## CsScP2Se6 (space group P213)
r²SCAN+rVV10 results
calculated Kane energy EP of the lowest direct interband transition: 0.05 eV

## Na2FeRhO4 (space group P2/m), gap: HSE06, wavelength: 193, thickness: 500
r²SCAN+U results
calculated Kane energy EP of the lowest direct interband transition: 0.07 eV

## In3Ir4Sb3Te6 (space group R3, No. 146), gap: HSE06, wavelength: 589, thickness: 500
DFT-r2SCAN results
calculated Kane energy EP of the lowest direct interband transition: 0.59 eV

## PtGaIrSiS2 (space group P21), gap: HSE06, wavelength: 230, thickness: 500
DFT-r2SCAN results
calculated Kane energy EP of the lowest direct interband transition: 1.03 eV

## Ta2V4O9 (space group C2/c, No. 15)
r²SCAN+U results
calculated Kane energy EP of the lowest direct interband transition: 0.00 eV
calculated energy of the absorption threshold above the fundamental gap: 0.12 eV
589 nm birefringence: 0.461
real part of the complex refractive index at 589 nm: 3.03

## TiV2O4 (space group Fd-3m, No. 227)
r²SCAN+U results
calculated Kane energy EP of the lowest direct interband transition: 0.01 eV
calculated energy of the absorption threshold above the fundamental gap: 0.12 eV
589 nm birefringence: 0.686
real part of the complex refractive index at 589 nm: 3.42

## KInTe2 (space group I4/mcm, No. 140)
DFT-r2SCAN results
calculated Kane energy EP of the lowest direct interband transition: 0.00 eV

## Cu4Ge2HI4Br (space group P-3m1, No. 164)
DFT-r2SCAN results
calculated Kane energy EP of the lowest direct interband transition: 4.41 eV

## dichlorodioxomolybdenum(VI) (space group C2/m, No. 12)
DFT-r2SCAN results
calculated Kane energy EP of the lowest direct interband transition: 0.00 eV

## AlCr12Rh7O48 (space group R3, No. 146)
r²SCAN+U results
calculated Kane energy EP of the lowest direct interband transition: 0.01 eV
calculated energy of the absorption threshold above the fundamental gap: 0.03 eV
589 nm birefringence: 0.351
real part of the complex refractive index at 589 nm: 2.86

## Cu2FeRhO4 (space group P2/m, No. 10), gap: HSE06, wavelength: 193, thickness: 500
r²SCAN+U results
calculated Kane energy EP of the lowest direct interband transition: 0.00 eV

## titanium diphosphate (space group Pc, No. 7), gap: HSE06, wavelength: 589, thickness: 500
r²SCAN+rVV10 results
calculated Kane energy EP of the lowest direct interband transition: 0.00 eV

## ZnTaNbO6 (space group P1), gap: HSE06, wavelength: 589, thickness: 500
DFT-r2SCAN results
calculated Kane energy EP of the lowest direct interband transition: 0.24 eV

## Na4CuO3 (space group Immm, No. 71)
r²SCAN+U results
calculated Kane energy EP of the lowest direct interband transition: 0.00 eV
calculated energy of the absorption threshold above the fundamental gap: 0.69 eV
589 nm birefringence: 0.573
real part of the complex refractive index at 589 nm: 1.82

## MnFe2TiO6 (space group R-3, No. 148)
r²SCAN+U results
calculated Kane energy EP of the lowest direct interband transition: 0.00 eV
calculated energy of the absorption threshold above the fundamental gap: 0.07 eV
589 nm birefringence: 0.410
real part of the complex refractive index at 589 nm: 3.32

## germanium(II) sulfide (space group C2/m, No. 12)
r²SCAN+D4 results
calculated Kane energy EP of the lowest direct interband transition: 0.21 eV